r2SCAN gives Ni1 V11 (Immm, #71) a bulk modulus of 198 GPa.
PET-OMat-S (machine-learned potential) gives Ge1 In2 Sn1 Te4 (P2/m, #10) a bulk modulus of 42 GPa.
r2SCAN gives HfTiAsB (P63mc) (on the lattice of HfTiAsP) a bulk modulus of 92 GPa.
MACE-MPA-0 (machine-learned potential) predicts that Gd2Li2In (P4/mbm) has a bulk modulus of 35 GPa.
r2SCAN gives Ba2 O6 Pb1 Ta1 (P4/mmm, #123) a bulk modulus of 125 GPa.
PET-OMat-S (machine-learned potential) gives Ca1 Ga1 Ge1 La1 (Amm2, #38) (cell parameters taken from CaLaGaSi) a bulk modulus of 55 GPa.
rigid-ion Morse (force field) gives Ba2 O6 Sn1 Zr1 (P4/mmm, #123) a bulk modulus of 167 GPa.
PBEsol gives rocksalt KCl (Fm-3m, #225) a bulk modulus of 19 GPa. Experiment gives it a bulk modulus of 17.4 GPa (NaCl structure, 298 K, adiabatic).